DFT results

r2SCAN+rVV10 gives the etch step (*O)2SiF2 + ClF3(g) → (*O)SiF3 + *OClF2 (ClF3 breaking the Si-O back bond; once the site has reacted with 1 HF) on amorphous SiO2 with a surface OH density of 4.1 nm⁻² (at the Si that starts bonded to F at 1.57, F at 1.58, O at 1.60 and O at 1.61 Å, whose 1.61 Å bond breaks, 1.45 nm² cell) (remark: one patch of a glass that a learned potential made; one site of one small amorphous model; the surface is metastable, as it has a lower form; so low a frequency is only rough) a lower bound for the imaginary wavenumber at the transition state of 92 cm^-1.